Computed values

bixbyite indium oxide in Ia$\bar{3}$, No. 206, $\mathrm{Se_{O}}$
functional: DD-RSH-CAM
remark: a further charge may be stable
lowest stable charge: 0.00 e

atomic F adsorbed on hydroxylated hexagonal La2O3(0001), with 10.0 OH per nm², coverage of 0.83 nm⁻²
functional: r2SCAN+rVV10
remark: one of several forms of this termination; the surface is metastable, as it has a lower form
deformation energy of the surface: 1.88 eV
interaction energy of the deformed adsorbate and surface: -5.37 eV
nonlocal dispersion term of the adsorption energy: -0.10 eV
zero-point energy change on adsorption: 0.04 eV
highest harmonic wavenumber of the adsorbate: 308 cm-1

In-Ga-O in the amorphous phase (In:Ga at. ratio 1:2), O atom (bonded to 1 In and 2 Ga; 3.35 Å from the defect) at an O vacancy holding two H (charge +2; as one H on metal and a hydroxyl; the missing O was bonded to 1 In and 2 Ga; nearest metals Ga at 1.8 Å, In at 2.1 Å, Ga at 2.2 Å, In at 3.3 Å and Ga at 3.6 Å)
functional: r2SCAN
remark: such values missed their lab check; a learned potential made the glass; the structure isn't a minimum in HSE06
quadrupole coupling C_Q of ¹⁷O: 4.58 MHz
field-gradient asymmetry η: 0.74

anatase TiO$_2$ supercell of 8 formula units with 4 Ti replaced by Y and 2 O vacancies, lowest in energy of the arrangements tried, relaxed to σ$_{ij}$ = 0, C2/c space group
functional: r2SCAN+rVV10
remark: not checked against measurements; the anatase cell is probably only metastable; the anatase cell is partly reconstructed
share of O in the valence band edge: 0.94
share of Ti in the conduction band edge: 0.84
share of O in the conduction band edge: 0.08
share of Y in the conduction band edge: 0.08

amorphous SiOCN network in which 11% of the atoms are hydrogen (simulation cell Si$_{40}$O$_{40}$N$_{18}$C$_{10}$H$_{14}$), reaction Si-C + NH3 → Si-NH2 + H-C of one molecule with one Si-C bond, local environment of one typical 1.86 Å bond: 2 O, 1 N and 1 C around the attacked Si, 2 H and 2 Si around the departing C, with angles of 109°, 110° and 112° to the bond at the latter
functional: r2SCAN+rVV10
remark: barely checked against measurements; the glass is a bond-switching model; probably about 0.2 eV too low, to judge by coupled cluster on molecules
transition-state energy (relative to the free gas and the empty glass): 1.92 eV
activation barrier (from the molecule's lowest state beside the bond): 2.51 eV

gaseous As(tBu)Cl2, name: (tert-butyl)dichloroarsine
functional: ωB97X-D3(BJ)
As-C distance (center to ligand): 1.974 Å
As-Cl distance (center to ligand): 2.175 Å
C-As-Cl angle: 99 degrees
Cl-As-Cl angle: 99 degrees

methylated amorphous SiO2 (a model of SiOCH), with 2.8 Si-CH3 and 1.4 OH per nm², reaction O-H* + Ru(EtCp)2 → O-Ru(EtCp)* + EtCpH (Ru(EtCp)2 = bis(ethylcyclopentadienyl)ruthenium) at a full inhibitor layer of acetic acid (bound by AcOH + OH* → C2H3O2* + H2O; 0.7 per nm²), 1.45 nm² cell, gas at 10 Pa
functional: transition-state theory on HSE06-D3(BJ)//r2SCAN+rVV10
remark: not checked against measurements; one patch of a glass that a learned potential made; the slab may have a lower form; with estimated vibrations
log10 of the net rate per site in s⁻¹, ignoring competing reactions (150 °C): -24.9
log10 of the net rate per site in s⁻¹, ignoring competing reactions (250 °C): -19.4
log10 of the net rate per site in s⁻¹, ignoring competing reactions (350 °C): -15.8

amorphous Si3N4 with 4.3 F and 4.3 NH per nm², reaction Ru(tmm)(CO)3 → RuC7H6O3* (in which the surface's Si-N bond parts; Ru(tmm)(CO)3 = tricarbonyl(trimethylenemethane)ruthenium), 1.16 nm² cell, gas at 10 Pa
functional: transition-state theory on r2SCAN+rVV10
remark: this method missed its lab check on sticking probabilities; its edge-sharing tetrahedra may be unusually reactive; one patch of a glass that a learned potential made; the product can fall back, so it assumes a further step that takes 1 s; the slab has a lower form; with estimated vibrations
log10 of the net rate per site in s⁻¹, ignoring competing reactions (150 °C): -17.0
log10 of the net rate per site in s⁻¹, ignoring competing reactions (250 °C): -13.9
log10 of the net rate per site in s⁻¹, ignoring competing reactions (350 °C): -12.7
log10 of the net rate per site in s⁻¹, ignoring competing reactions (450 °C): -12.8

ZnO (zinc oxide), $\mathrm{Ag_{Zn}}$, charge 0, spin 1/2, about C3v symmetry, nucleus: Ag with 4 O at 2.08 to 2.21 Å, part of the defect and with the most spin
functional: PBEsol on HSE06 geometries
net spin on the atom (in its Voronoi cell): 0.340 electrons

GaN (gallium nitride), $\mathrm{Ir_{Ga}}$, net charge +2 e
functional: HSE06
remark: from a small supercell, whose images affect the defect strongly
on-site force constant of Ir (softest direction): 20.9 eV/Å²
on-site force constant of Ir (intermediate direction): 25.4 eV/Å²
on-site force constant of Ir (stiffest direction): 25.4 eV/Å²

AlMe3 adsorbed on AlN(10-10), with one NH2 on each top Al and one H on each top N, undissociated, 1.08 molecules/nm²
functional: ωB97M-V//r2SCAN+rVV10
remark: not checked against measurements
adsorption energy (against half a free Al2Me6 molecule): -0.97 eV

gas-phase protolysis Rh(cod)Cp + N2H4 → Rh(NH2NH)(cod) + CpH, cod: 1,5-cyclooctadiene
functional: transition-state theory with Eckart tunneling on ωB97M-V//ωB97X-D3(BJ)
remark: this method missed its lab check on rates
log10 of the rate constant in cm³ molecule⁻¹ s⁻¹ (100 °C, high-pressure limit): -34.3
log10 of the rate constant in cm³ molecule⁻¹ s⁻¹ (200 °C, high-pressure limit): -30.2
log10 of the rate constant in cm³ molecule⁻¹ s⁻¹ (300 °C, high-pressure limit): -27.5
log10 of the rate constant in cm³ molecule⁻¹ s⁻¹ (400 °C, high-pressure limit): -25.6